Computed values

LDA gives a (101)-oriented Sr₄IrAu surface (P4/mmm) (thickness t = 16.9 Å) a density of states N(E) averaged over approximately EF ± 0.2 eV of 0.394 states/eV per atom. r²SCAN gives NbV₅W₄ (P4/mmm) a cell volume per atom of 14.7 Å³/atom. PET-OMat-S (machine-learned potential) predicts that U2RuC2 (I4/mmm) has a cell volume per atom of 14.8 Å³/atom. SevenNet-l3i5 (machine-learned potential) gives Ni₂AgSi (P4/mmm) an E_form of -0.26 eV per atom. GGA-PBEsol gives Ga substituting for Zn in Ti2RuZn (P4/mmm) (1 in 8) an energy of substitution of -0.59 eV. r2SCAN+D4 predicts that the (110) surface of caesium peroxide (CsO) (Cmce) (thickness t = 13.3 Å) has a CBM depth below vacuum of 0.45 eV. HSE gives Sr2SiGeS6 (Fm-3m) an E_form of -0.83 eV per atom. GGA-PBEsol gives Cd replacing Bi (8-fold site) in MgLa₃Bi₅ (P6₃/mcm) (1-in-20 replacement) an energy of substitution of 0.45 eV. SCAN+rVV10 predicts that ordered Ba₁.₅Sr₀.₅Au₂Sn (C2) (remark: doubtful: it includes the strain energy of another functional's geometry) has an E_form of -0.87 eV per atom. r²SCAN gives a neutral Te vacancy (site 1 of 6) in SnGe₂Te₃ (Cm) (36 atoms per supercell) a calculated energy of the lowest unoccupied state relative to the highest occupied state of 0.000 eV. LDA+U predicts that the neutral H interstitial in NiRhF₆ (P312) (24 atoms per supercell) has a net spin magnetization integrated over the cell of 7.986 μB and a max. atomic spin moment ms of 1.744 μB. GGA-PBEsol gives PdAu₆In₂ (C2/m) (remark: without LO-TO splitting) a highest Γ-point phonon frequency of 151 cm⁻¹. r²SCAN gives a neutral Pt vacancy in Fe₅Co₇Pt₂ (C2/m) (28 atoms per supercell) a maximum host-atom displacement Δr_max of 0.305 Å. GGA-PBEsol gives a neutral Ga vacancy (site 3 of 5) in InGa₅As₃Sb₃ (Pmm2) (24-site supercell, all Δμ = 0 relative to the elemental phases) an E_f of 1.77 eV. HSE06+D3(BJ) gives Sn₃Pt₂S₁₀ (C2/m) a calculated minimum direct energy gap of 2.240 eV and a direction-averaged hole mass mh (harmonic mean) of 1.374 m₀. r²SCAN gives V3NbCo2 (P4/mmm) a magnetic moment of 0.58 μ_B/atom.